Calculated properties

Calculations on chalcopyrite InCuS2 with r²SCAN yield a max. Γ phonon freq. (computed cell) of 319.9 1/cm.
With BLYP, we obtain for Li3PTeSe3 [Cm] (+1.5% biaxial strain in the (100) plane) a strain energy of 1.539 meV per atom and a mean in-plane stress (negative in compression) of 0.659 GPa.
With PET-MAD-S 1.6 (machine-learned potential), we obtain for TiSi4C5 [No. 82] ((001) biaxial strain, ε = +1.2%) a volume of 11.0 Å3/atom.
Calculations on Mn2MgP2 [No. 164] with r²SCAN (remark: doubtful) yield an elastic stiffness coefficient c44 of 32.47 GPa, a νH of 0.279, a longitudinal sound speed in the polycrystalline material of 5.294 km s⁻¹, a speed of sound (shear waves, polycrystal) of 2.932 km s⁻¹ and a Debye temperature from elastic constants of 387.7 K.
With HSE, we obtain for Al3Zn2Mg [No. 65] (keeping the MgZn2Ga3 lattice) a computed energy band gap of 0.00 eV.
Calculations on ordered Si0.75Ge0.25SSe [No. 1] with GGA-PBEsol yield a longitudinal sound speed in the polycrystalline material of 3.575 km s⁻¹, a speed of sound (shear waves, polycrystal) of 2.135 km s⁻¹ and a Debye temperature from elastic constants of 243.7 K.
With r²SCAN, we obtain for InAl3As4 [I-42m] a computed energy band gap of 1.86 eV.
Calculations on ScZr2N2 [Immm] with r²SCAN-L yield a density of states N(E) averaged over approximately EF ± 0.2 eV of 0.557 states/eV per atom.
With HSE, we obtain for SnAu4Y [No. 191] a min. optical phonon freq. at Γ (imag. as negative) of 23.77 1/cm.
With GGA-PBEsol, we obtain for Pb2AlFe4V [No. 166] a bulk modulus K of 188 GPa.
With GGA-PBEsol, we obtain for MgSe [No. 119] a computed energy band gap of 2.52 eV. In the lab, MgSe (zinc blende, F-43m) shows a band gap of 4.05 eV (300 K).
With HISS, we obtain for PdTa [No. 129] (ε_[100] = -0.8%, uniaxial) a density of states N(E) averaged over approximately EF ± 0.2 eV of 0.330 states/eV per atom, a Fermi velocity averaged over the Fermi surface of 6.469 10⁵ m/s, a strain energy of 0.545 meV per atom and a tension-positive uniaxial stress of -1.442 GPa.